HSE06 run on C8H16Mn3N6O16 (space group No. 2), (011) surface plane, H termination above H, OH, OH, OH, ONH, CO and C3H, from the bulk band edges finished: electron affinity χ = 2.23 eV
r²SCAN run on CaMnGe (space group No. 129), (001) surface plane, Ca termination above Ge finished: out-of-plane displacement of outer calcium atoms (positive away from the slab centre) = -0.04 Å
r²SCAN run on LaTi2O5 (space group Pmmn), (010) surface, ending in O over Ti finished: surface energy γ = 0.95 J/m2
r²SCAN with HSE06 band edges run on t-ZrO2, Al interstitial defect (Al_i) (remark: further charges may be stable) finished: emission linewidth at 300 K for hole capture by the +2 charge state = 0.68 eV
r²SCAN with HSE06 band edges run on HgBeS2 (space group No. 33), Co substituting for Hg (Co_Hg), in the growth that favours it most (remark: further charges may be stable) finished: charge-state -3 formation energy (EF at the VB maximum) = 8.78 eV
r²SCAN run on C (space group Fd-3m), Sn on C's site next to Sn on C's site (remark: Sn_C–Sn_C(0) may not be converged) finished: energy of the lowest-lying structure found with net charge 0 and pair distance 2.52 Å, referenced to the closest pair = -4.61 eV, energy of the lowest-lying structure found with net charge 0 and pair distance 2.95 Å, referenced to the closest pair = -5.16 eV, energy of the lowest-lying structure found with net charge 0 and pair distance 3.56 Å, referenced to the closest pair = -4.55 eV
r²SCAN+rVV10 run on Sr3Si0.125Ge0.875O (space group No. 62), random alloy finished: mixing energy = 0.0 meV/atom, symmetric Margules parameter W = 0.000 eV per shared site, ρ = 4.52 g/cm³, relative volume of mixing ΔV_mix/V_Vegard = 0.0 %
r²SCAN+rVV10 with HSE06 band edges run on In3AsSe3 (space group Cm), P on Se's site, site 2a at 0.68 0 0.53 (remark: further charges may be stable) finished: (-1/0) thermodynamic transition level above the valence band edge = 0.47 eV, (-1/0) thermodynamic transition level below the conduction band edge = 0.44 eV
r²SCAN run on Heusler Co2MnGa, neutral Co vacancy (V_Co), Co-rich finished: defect formation energy = 1.02 eV
r²SCAN run on Ti3Sn2O10 (space group No. 35), (010) surface plane, 5 O termination above Ti6Sn4O10, from the bulk band edges finished: valence band maximum below the vacuum level = 7.41 eV
r²SCAN+rVV10 with HSE06 band edges run on Cd3Se2S (space group No. 9), Cd vacancy (V_Cd), site 4a at 0.02 0.42 0.01, in the growth that favours it most finished: midgap formation energy = 1.84 eV
r²SCAN run on SrPd2Si2 (space group No. 139), (101) surface plane, half a layer of Sr termination above Pd finished: work function = 2.43 eV
r²SCAN+rVV10 run on Ba3Cu2As4 (space group No. 12), (100) surface plane, Ba termination above As finished: work function = 2.56 eV
r²SCAN+rVV10 run on Ba5Bi3 (space group No. 193), (10-11) surface plane, half a layer of Ba termination above Bi, Ba, BaBi, Ba, Bi, 2 Ba and Bi finished: work function = 2.58 eV
r²SCAN with HSE06 band edges run on CdGaAsS (space group No. 160), C substituting for As (C_As), in the growth that favours it most finished: midgap formation energy = 2.30 eV
r²SCAN with HSE06 band edges run on Ca2MgWO6 (space group P21/c), Li on Mg's site finished: (0/+3) thermodynamic transition level below the conduction band edge = 3.73 eV, (-1/0) thermodynamic transition level above the valence band edge = 1.16 eV, (-1/0) thermodynamic transition level below the conduction band edge = 3.69 eV
r²SCAN run on NiIr (space group No. 12), (100) surface plane, NiIr termination above NiIr finished: work function = 5.32 eV
r²SCAN run on SrZn11 (space group No. 141), (101) surface plane, 2 Zn termination above Zn and, on the other side, Sr termination above 2 Zn finished: average surface energy = 1.13 J/m2, average tensile surface stress (τ11 + τ22)/2 = 1.1 N/m
r²SCAN run on NdFe4Al8 (space group No. 139), (110) surface plane, half a layer of NdFe2 termination above 2 Al finished: surface energy γ = 1.98 J/m2
HSE06 run on β-Si3N4, complex formed by P substituting for Si and P substituting for Si (P_Si–P_Si) (remark: shallow levels aren't counted) finished: highest stable charge state = 2 e
r²SCAN run on La16Al13 (space group No. 189), (10-11) surface plane, LaAl (out of La3Al2) termination above Al finished: work function = 3.11 eV
r²SCAN+rVV10 run on PrTeCl (space group No. 129), (111) surface plane, Pr termination above Te (remark: 4f levels left out) finished: mean in-plane tensile surface stress = 0.6 N/m
r²SCAN with HSE06 band edges run on Ag2Al2Se3S (space group No. 5), Co substituting for Al (Co_Al), in the growth that favours it most (remark: further charges may be stable) finished: midgap formation energy = 0.35 eV
HSE06 run on ZrSiO4 (space group No. 141), complex formed by the O vacancy and F substituting for O (V_O–F_O) finished: metastable (+2/+3) thermodynamic transition level above the valence band edge = 4.28 eV, metastable (+2/+3) thermodynamic transition level below the conduction band edge = 2.18 eV, metastable (+1/+2) thermodynamic transition level above the valence band edge = 2.36 eV, metastable (+1/+2) thermodynamic transition level below the conduction band edge = 4.10 eV, metastable (0/+1) thermodynamic transition level above the valence band edge = 5.52 eV, metastable (0/+1) thermodynamic transition level below the conduction band edge = 0.94 eV
r²SCAN run on SrRuO3 (space group No. 167), (01-12) surface plane, SrO termination above O finished: work function = 2.06 eV; vs measured: SrRuO3 (Pnma): work function 5.3 eV (approximate value)
HSE06 run on zircon-type HfSiO4, complex formed by N substituting for O and F substituting for O (N_O–F_O) finished: net magnetic moment of the defect with charge +3 = 1 μB, net magnetic moment of the defect with charge +2 = 0 μB, net magnetic moment of the defect with charge +1 = 1 μB, net magnetic moment of the defect with charge 0 = 0 μB
r²SCAN run on Sr2InIrO6 (space group No. 14), (001) surface plane, Sr2O2 termination above 2 O, from the bulk band edges finished: valence band maximum below the vacuum level = 2.94 eV
HSE06 run on quartz-type GeO2, complex formed by the O vacancy and F substituting for O (V_O–F_O) finished: net magnetic moment of the defect with charge +1 = 0 μB, net magnetic moment of the defect with charge -1 = 0 μB
r²SCAN+rVV10 with HSE06 band edges run on Hf2TeS6 (space group C2/m), S vacancy, site 4i at 0.49 0 0.74 finished: zero-phonon line energy E_ZPL for capture of an electron by the defect with charge +2 = 1.03 eV, relaxation energy for electron capture in charge state +2 = 0.77 eV, mean phonon energy of the q → q − 1 electron-capture transition with q = +2 = 26 meV, lower bound on the Huang–Rhys factor S for electron capture in charge state +2 = 29.3, classical nonradiative multiphonon (NMP) barrier for electron capture in charge state +2 = 0.02 eV
r²SCAN run on Lu3AlO6 (space group No. 148), (11-20) surface plane, half a layer of O termination above Lu, from the bulk band edges finished: valence band maximum below the vacuum level = 5.55 eV
r²SCAN+rVV10 with HSE06 band edges run on Sr3Te2S (space group No. 139), Sr vacancy (V_Sr), site 2a at 0 0 0, in the growth that favours it most finished: midgap formation energy = 0.71 eV
r²SCAN+rVV10 run on ZrTiGe2Te2 (space group No. 99) finished: out-of-plane distance between a layer's outermost nuclei = 6.83 Å, monolayer strain on release from the crystal = -0.6 %, layer-to-layer distance in the crystal = 9.59 Å, closest atomic contact between neighboring layers = 3.88 Å